Formula	Case	Method	Remark	Molecular adsorption energy (negative if bound) [eV]
methylated amorphous SiO2 with 2.8 Si-CH3/nm² and 1.4 OH/nm² (model of SiOCH)	tetrakis(dimethylamido)hafnium adsorbed on a full inhibitor layer of acetic acid (bound by AcOH + OH* → C2H3O2* + H2O; 0.7 per nm²), 1.45 nm² cell	HSE06-D3(BJ)//r2SCAN+rVV10	not checked against measurements; one patch of a glass that a learned potential made; the slab may have a lower form	-0.93
a-Si3N4 with 4.3 NH2/nm² and 4.3 NH/nm²	MoO2Br2 adsorbed on a full inhibitor layer of acetic acid (bound by AcOH + NH2* → C2H3O2* + NH3; 4.3 per nm²), less one molecule per cell,, 1.16 nm² cell	rev-vdW-DF2//r2SCAN+rVV10	not checked against measurements; one patch of a glass that a learned potential made; the slab has a lower form	-1.07
bare Ru(0001)	pentakis(dimethylamido)tantalum adsorbed on a full inhibitor layer of butanethiol (bound by BuSH → C4H9S* + ½ H2; 5.7 per nm²), less one molecule per cell,, 1.57 nm² cell	optB88-vdW//r2SCAN+rVV10	not checked against measurements	-0.97
bare W(110) slab	HfCl4 adsorbed on a full inhibitor layer of benzenethiol (bound by PhSH → C6H5* + S* + ½ H2; 2.0 per nm²), 1.48 nm² cell	r2SCAN+rVV10	not checked against measurements	-1.31